formula & case & theory & remark & log10 of the uptake rate on Mo(110) over that on Si3N4 (150 °C) & log10 of the uptake rate on Mo(110) over that on Si3N4 (250 °C) & log10 of the uptake rate on Mo(110) over that on Si3N4 (350 °C) \\
\hline
Mo(110) (bare) against a-Si$_{3}$N$_{4}$ terminated by NH$_{2}$ at 4.3 per nm² and NH at 4.3 per nm² & initial uptake of dicarbonyl(methylcyclopentadienyl)(nitrosyl)molybdenum after the inhibitor (dimethylamino)trimethylsilane (100 Pa; a layer with a one-molecule gap in each cell wherever it stays), precursor partial pressure 10 Pa & transition-state theory on r²SCAN+rVV10 (no better than guessing on published processes) & this method missed its lab check on sticking probabilities; first steps on ideal surfaces, not a film's selectivity; one patch of a glass that a learned potential made; the slab has a lower form; this approach missed its lab check on selectivity; uptake on Mo(110) may be too high & 11.4 & 10.3 & 9.5 \\